Relaxed structures from a DFT study of an O vacancy near the interface of monoclinic ZrO2(001) on amorphous SiO2

They can include metastable forms and reference structures, such as a clean host or a free molecule. Learned potentials proposed many of the starting structures, and made any amorphous part.

A periodic cell (O355Si78Zr100), relaxed in HSE06:
533
Lattice="11.6852 11.6515 0 -11.4247 11.6515 0 0 0 26.6745" pbc="T T T"
O 0.55 4.123 0.091
O -3.53 8.908 0.128
O 8.01 8.901 0.121
O -8.061 11.42 0.105
O 3.508 11.428 0.109
O 0.679 15.784 0.095
O 3.023 20.366 0.13
O -0.942 1.846 0.15
O 1.168 6.796 0.209
O 2.899 8.668 0.241
O -0.813 13.501 0.151
O 1.313 18.466 0.238
O -5.183 15.823 0.353
O 6.362 15.844 0.356
O 0.598 9.39 0.532
O -8.614 13.949 0.543
O 2.941 13.962 0.545
O 0.724 21.04 0.532
O -1.808 5.359 0.567
O 7.648 11.933 0.648
O -1.697 17.009 0.562
Zr -5.785 11.487 0.672
Zr 5.758 11.492 0.664
O -3.903 11.932 0.654
O -6.088 7.094 0.824
O 5.459 7.055 0.829
Zr 3.536 6.772 1.016
Zr -1.46 9.086 1.009
Zr 3.676 18.484 1.02
Zr -1.346 20.734 1.003
Zr 0.814 2.261 1.274
Zr -3.721 4.523 1.28
Zr 0.941 13.913 1.282
Zr -3.59 16.172 1.288
Zr -2.221 12.451 1.443
Zr 9.326 12.451 1.435
Zr -6.628 14.846 1.427
Zr 4.912 14.872 1.428
Zr 0.146 5.65 1.615
Zr -9.118 10.19 1.585
Zr 2.441 10.199 1.611
Zr 0.269 17.297 1.621
Zr -4.683 8.056 1.695
Zr 6.843 8.056 1.69
O 3.676 4.881 1.793
O -10.206 11.982 1.819
O 8.522 14.368 1.849
O 3.806 16.586 1.809
O -5.637 9.818 1.91
O 5.898 9.823 1.898
O 1.357 12.011 1.854
O -3.035 14.365 1.857
O -0.692 19.078 2.05
O -0.8 7.427 2.055
O -1.353 10.795 2.439
O 10.199 10.795 2.432
O -5.913 13.113 2.396
O 5.637 13.131 2.396
O -3.753 6.223 2.491
O -3.637 17.88 2.499
O 0.927 3.845 2.58
O -8.244 8.453 2.612
O 1.043 15.48 2.589
O -2.851 8.735 2.749
O 8.687 8.737 2.744
O -0.619 1.773 2.786
O 1.838 6.378 2.781
O -7.66 11.049 2.826
O 3.894 11.056 2.84
O -0.512 13.421 2.791
O 1.868 17.981 2.837
O -5.058 15.693 2.874
O 6.5 15.699 2.873
O -1.12 5.182 3.27
O 1.244 9.817 3.294
O -3.226 12.222 3.321
O 8.335 12.229 3.316
O -7.86 14.518 3.276
O 3.685 14.53 3.266
O -1.014 16.826 3.265
O 1.388 21.48 3.299
O -5.613 7.656 3.529
O 5.895 7.653 3.511
Zr 2.665 4.651 3.736
Zr -11.197 11.665 3.7
Zr 0.362 11.671 3.705
Zr -4.21 13.97 3.743
Zr 7.344 13.974 3.738
Zr 2.786 16.314 3.746
Zr -1.848 18.696 3.749
Zr -1.977 7.042 3.755
Zr -6.667 9.436 3.787
Zr 4.884 9.456 3.793
Zr -2.808 10.4 4.127
Zr 8.748 10.402 4.121
Zr -7.417 12.714 4.062
Zr 4.139 12.731 4.061
Zr -0.602 3.399 4.196
Zr -5.18 5.75 4.205
Zr 1.779 8.025 4.158
Zr -0.477 15.05 4.197
Zr -5.05 17.403 4.2
Zr 1.922 19.668 4.163
O 4.375 5.418 4.515
O -4.831 10.116 4.5
O 6.734 10.133 4.494
O -9.465 12.44 4.458
O 2.095 12.435 4.473
O 4.503 17.08 4.524
O -2.614 3.07 4.551
O -0.242 7.617 4.616
O -2.487 14.716 4.557
O -0.096 19.268 4.608
O 1.311 3.671 5.139
O 3.647 8.335 5.119
O -0.934 10.661 5.084
O 10.626 10.66 5.076
O -5.526 12.994 5.071
O 6.029 12.999 5.069
O 1.438 15.33 5.147
O -3.279 5.993 5.153
O -7.889 8.332 5.197
O -3.153 17.647 5.153
O -0.296 1.484 5.386
O 2.1 6.112 5.439
O -2.513 8.456 5.42
O -7.115 10.808 5.392
O 4.444 10.813 5.403
O -0.163 13.136 5.389
O -4.748 15.463 5.436
O 6.809 15.462 5.436
O -2.375 20.106 5.412
O 2.234 17.777 5.452
O -7.803 13.723 5.945
O 3.752 13.738 5.942
O -0.973 4.435 5.998
O 1.373 9.068 5.958
O -3.205 11.414 5.959
O 8.356 11.418 5.956
O -0.846 16.09 5.998
O 1.506 20.71 5.951
O -5.549 6.661 6.09
O 6 6.672 6.075
Zr 1.611 1.75 6.336
Zr -5.208 11.05 6.342
Zr 6.353 11.055 6.342
Zr 1.742 13.405 6.34
Zr -3.001 4.091 6.398
Zr 3.963 6.401 6.41
Zr -0.611 8.688 6.396
Zr -2.873 15.742 6.399
Zr 4.097 18.062 6.426
Zr -0.475 20.338 6.391
Zr -1.443 12.076 6.746
Zr 10.114 12.078 6.743
Zr -6.067 14.427 6.749
Zr 0.781 5.109 6.822
Zr -3.793 7.411 6.828
Zr -8.419 9.738 6.783
Zr 3.129 9.745 6.769
Zr 5.488 14.432 6.752
Zr 0.91 16.761 6.826
Zr -3.663 19.062 6.824
O 6.793 9.205 7.144
O -9.385 11.541 7.086
O 2.179 11.547 7.096
O 4.414 4.581 7.184
O -4.765 9.203 7.151
O -2.366 13.916 7.187
O 9.191 13.917 7.186
O 4.547 16.232 7.193
O -0.132 6.916 7.286
O -0.004 18.567 7.284
O -0.598 10.376 7.682
O -5.181 12.722 7.694
O 6.376 12.725 7.693
O -0.469 22.026 7.676
O 1.654 3.397 7.753
O -2.924 5.716 7.812
O -7.528 8.035 7.807
O 4.023 8.041 7.768
O 1.784 15.049 7.76
O -2.796 17.368 7.81
O 0.12 1.294 8.001
O -6.713 10.601 7.979
O 4.845 10.602 7.98
O 0.251 12.946 8.004
O -4.332 15.304 8.041
O 7.225 15.305 8.042
O 2.483 5.963 8.076
O -2.107 8.256 8.087
O 2.612 17.613 8.083
O -1.98 19.906 8.083
O 2.025 9.385 8.542
O 2.147 21.031 8.542
O -2.544 11.739 8.556
O 9.011 11.739 8.554
O -7.12 14.111 8.578
O 4.434 14.109 8.58
O -0.321 4.748 8.665
O -4.842 7.095 8.729
O 6.705 7.093 8.717
O -0.192 16.4 8.665
Zr -10.451 11.209 8.929
Zr 1.106 11.211 8.934
Zr 3.348 4.248 9.021
Zr -5.834 8.885 8.993
Zr 5.718 8.887 8.983
Zr -3.444 13.548 8.953
Zr 8.112 13.548 8.953
Zr 3.481 15.9 9.025
Zr -1.237 6.571 9.127
Zr -1.107 18.224 9.126
Zr -6.689 12.264 9.32
Zr 4.866 12.263 9.321
Zr 0.156 2.928 9.419
Zr -2.103 9.929 9.392
Zr 9.449 9.928 9.387
Zr 0.288 14.58 9.422
Zr -4.396 5.258 9.477
Zr 2.506 7.628 9.479
Zr -4.268 16.91 9.474
Zr 2.642 19.277 9.49
O -8.694 11.905 9.71
O 2.861 11.903 9.717
O -4.094 9.605 9.783
O 7.457 9.602 9.777
O -1.837 2.445 9.936
O -1.708 14.097 9.936
O -6.28 16.584 9.911
O 5.277 16.584 9.917
O 0.538 7.166 9.967
O 0.667 18.817 9.967
O -0.225 10.228 10.239
O -0.098 21.879 10.234
O 2.022 3.211 10.349
O -4.797 12.511 10.293
O 6.758 12.511 10.292
O -2.54 5.423 10.448
O -7.114 7.81 10.431
O 4.434 7.811 10.411
O 2.153 14.863 10.354
O -2.411 17.075 10.445
O 0.477 0.993 10.608
O -6.358 10.306 10.565
O 5.196 10.305 10.563
O 0.609 12.646 10.613
O -4.021 14.97 10.578
O 7.535 14.969 10.58
O 2.864 5.636 10.674
O 2.996 17.29 10.678
O -1.771 7.963 10.796
O -1.642 19.614 10.793
O 2.119 8.921 11.143
O -7.076 13.288 11.106
O 4.48 13.286 11.11
O 2.251 20.572 11.145
O -2.519 11.046 11.185
O 9.034 11.044 11.181
O -0.222 3.911 11.3
O -0.092 15.564 11.3
Zr -2.27 3.659 11.645
O -4.804 6.189 11.588
Zr -9.087 12.866 11.582
Zr 2.469 12.866 11.586
Zr -2.141 15.311 11.642
O -4.677 17.844 11.578
Zr 4.747 5.969 11.671
Zr -4.432 10.541 11.663
Zr 7.12 10.541 11.66
Zr 4.88 17.622 11.678
Zr 0.112 8.32 11.764
Zr -5.252 13.874 11.829
Zr 6.303 13.874 11.83
Zr 0.242 19.97 11.762
Zr -7.685 9.545 11.935
Zr 3.867 9.547 11.929
Zr -0.724 11.63 11.89
Zr 10.829 11.63 11.884
Zr 1.566 4.63 12.073
Zr 1.697 16.282 12.076
O -3.956 8.838 12.436
O 7.598 8.837 12.433
O -8.509 11.233 12.377
O 3.044 11.232 12.382
Zr -3.079 7.1 12.464
O -6.389 15.528 12.541
O 5.166 15.526 12.544
Zr -2.95 18.752 12.46
O 1.473 6.935 12.608
O 1.603 18.587 12.609
O -0.476 9.915 12.741
O -0.345 21.567 12.735
O 2.568 2.916 12.902
O -4.181 12.343 12.93
O 7.374 12.342 12.928
O -1.736 13.3 12.884
O 9.819 13.299 12.882
O 2.698 14.567 12.908
O -7.544 7.787 13.046
O 4.014 7.782 13.033
O -6.06 10.612 13.135
O 5.494 10.611 13.132
O -3.754 14.744 13.087
O 7.801 14.743 13.089
O -1.995 16.629 13.147
O -2.122 4.974 13.154
O -0.987 7.114 13.248
O -10.744 12.271 13.221
O 0.807 12.269 13.229
O -0.858 18.767 13.247
O 3.309 5.453 13.31
O 3.437 17.107 13.313
Si 2.732 6.943 13.618
O -6.63 13.26 13.647
Si -7.396 14.77 13.589
Si 4.16 14.767 13.592
Si 2.858 18.596 13.623
O 0.476 4.83 13.683
O 4.922 13.256 13.652
Si -3.139 13.372 13.701
Si 8.417 13.37 13.7
O 0.603 16.482 13.682
Si -0.88 5.622 13.991
Si -0.754 17.274 13.987
O 1.589 9.877 14.311
Si -6.377 11.714 14.276
Si 5.179 11.709 14.278
O 1.717 21.529 14.309
O -3.266 18.658 14.446
O -3.394 7.006 14.45
Si -10.74 11.339 14.529
Si 0.817 11.336 14.536
O 2.314 7.46 15.097
O -0.682 11.058 15.138
O 10.868 11.064 15.121
O -7.631 11.167 15.092
O 3.93 11.156 15.099
O -7.477 15.216 15.094
O 4.085 15.226 15.094
O 2.431 19.112 15.101
O -3.229 13.349 15.325
O 8.33 13.345 15.324
O -5.29 11.909 15.442
O 6.27 11.904 15.439
O -1.036 5.407 15.592
Si 1.638 8.853 15.582
O -0.917 17.053 15.586
Si 1.763 20.509 15.584
O -2.476 9.145 15.688
O 9.077 9.149 15.675
O -9.93 12.001 15.786
O 1.632 12.001 15.788
Si -3.223 7.703 15.881
Si -3.092 19.359 15.874
O 0.105 8.708 16.053
Si -1.086 9.822 16.117
O 0.232 20.376 16.064
Si -0.964 21.487 16.107
Si -8.635 11.19 16.338
Si 2.923 11.184 16.342
Si -4.532 13.041 16.292
Si 7.026 13.037 16.29
O -4.674 7.901 16.541
O 6.883 7.905 16.538
O -5.429 14.388 16.524
O 6.129 14.384 16.521
Si -6.822 15.239 16.556
Si 4.738 15.237 16.556
O -9.036 9.648 16.698
O 2.515 9.644 16.701
O 4.75 5.155 16.9
O 4.893 16.801 16.912
Si -1.182 5.858 17.135
O -2.415 6.895 17.057
Si -1.053 17.51 17.128
O -2.279 18.556 17.052
O -7.927 14.589 17.526
O 3.627 14.582 17.517
O 0.183 6.575 17.627
O -1.187 10.379 17.613
O 10.344 10.414 17.593
O -8.007 11.941 17.608
O 3.55 11.934 17.613
O 0.321 18.215 17.61
O -6.905 7.73 17.724
O 4.651 7.733 17.721
O -4.2 12.403 17.739
O 7.355 12.402 17.738
Si -5.405 8.358 17.888
Si 6.151 8.358 17.886
Si 4.226 6.192 18.034
O -5.183 9.949 17.982
O 6.371 9.949 17.987
Si 4.361 17.839 18.041
O -1.417 4.689 18.276
O 2.646 6.094 18.272
O -1.293 16.345 18.272
O 2.781 17.731 18.27
Si -8.347 13.313 18.405
Si 3.208 13.31 18.402
O 1.64 13.316 18.749
O 1.509 1.666 18.752
Si -4.469 11.166 18.778
Si 7.084 11.168 18.78
Si 1.194 6.436 18.871
Si 1.327 18.081 18.86
Si -1.409 10.698 19.166
Si 10.139 10.707 19.153
O -4.858 7.745 19.298
O 6.699 7.738 19.293
O 5.007 5.714 19.361
O -3.015 10.801 19.419
O 8.536 10.805 19.424
O 5.14 17.371 19.373
O -0.627 12.063 19.517
O 10.926 12.065 19.52
O 1.255 7.804 19.709
O -7.421 13.369 19.709
O 4.133 13.376 19.707
O 1.39 19.454 19.688
Si -0.747 4.404 19.757
O 0.631 5.257 19.825
Si -0.62 16.056 19.752
O 0.757 16.91 19.819
Si 0.392 1.47 19.912
O -5.538 11.504 19.941
O 6.014 11.511 19.941
Si 0.522 13.123 19.908
O -0.256 14.52 20.048
O -0.604 21.174 20.03
O -0.383 2.868 20.058
O -0.733 9.529 20.07
Si -5.37 6.482 20.163
Si 6.182 6.473 20.154
O -4.132 5.492 20.405
O -4.008 17.131 20.396
O -9.728 10.199 20.515
O 1.832 10.202 20.53
Si 0.716 9.017 20.6
Si 0.839 20.666 20.574
Si -6.583 12.447 20.726
Si 4.974 12.458 20.726
O -1.72 4.84 20.978
O -1.593 16.489 20.974
O -10.235 12.633 21.258
O 1.32 12.64 21.256
Si -3.18 5.017 21.618
O -6.031 6.877 21.598
O 5.518 6.867 21.588
Si -9.334 11.318 21.634
Si 2.226 11.33 21.64
O -7.731 11.639 21.579
O 3.828 11.653 21.582
O -5.61 13.411 21.569
O 5.948 13.424 21.563
Si -3.054 16.663 21.611
O -6.158 15.902 22.091
O 5.397 15.913 22.097
O 0.686 20.227 22.13
O 0.585 8.58 22.161
O -3.651 15.248 22.2
O 7.905 15.255 22.204
Si -5.16 14.677 22.439
Si 6.395 14.685 22.441
Si 5.09 5.752 22.68
Si 5.224 17.413 22.69
O -3.187 6.188 22.764
O -3.068 17.839 22.752
O -9.794 10.687 23.078
O 1.773 10.709 23.09
O 3.597 5.87 23.226
O 3.733 17.539 23.237
Si 0.815 9.438 23.514
Si 0.912 21.077 23.488
O -5.476 5.905 23.964
O -5.351 14.142 23.964
O 6.203 14.145 23.964
O -5.354 17.555 23.957
O -0.51 21.58 24.044
Si -4.062 6.645 24.067
O -0.611 9.92 24.078
Si -3.941 18.299 24.056
O -4.305 8.219 24.319
O 7.236 8.221 24.308
O -1.18 12.357 24.443
O 10.359 12.361 24.442
O -0.21 3.002 24.521
O 1.734 4.696 24.452
O -0.063 14.653 24.524
O 1.864 16.367 24.457
O -3.133 10.467 24.565
O 8.403 10.472 24.561
Si 3.243 5.193 24.661
O 1.43 8.53 24.706
O -7.871 13.106 24.676
O 3.683 13.113 24.68
Si 3.376 16.857 24.67
O 1.492 20.147 24.677
O -0.734 5.531 24.852
Si -1.618 10.858 24.9
Si 9.92 10.86 24.888
O -0.609 17.178 24.854
Si -6.591 14.099 24.979
Si 4.963 14.108 24.98
O -7.245 15.567 25.031
O 4.308 15.574 25.026
Si 0.35 4.383 25.157
Si 0.484 16.04 25.161
Si -0.35 1.623 25.305
Si 7.388 9.472 25.348
Si -0.211 13.275 25.31
O -3.301 6.067 25.381
Si -4.153 9.474 25.354
O -3.177 17.724 25.367
O 3.457 6.236 25.823
O -5.484 10.276 25.766
O 6.058 10.275 25.763
O -10.273 12.729 25.752
O 1.286 12.725 25.766
O 3.595 17.884 25.842
Si -1.763 6.256 25.863
Si -1.643 17.905 25.859
O -1.328 7.769 26.1
Si -8.639 12.751 26.065
Si 2.922 12.757 26.072
O -1.2 19.417 26.097
Si 1.41 8.294 26.304
Si 1.524 19.949 26.278
O -6.157 13.496 26.437
O 5.398 13.513 26.441
O 10.053 10.844 26.507
O -1.495 10.852 26.519
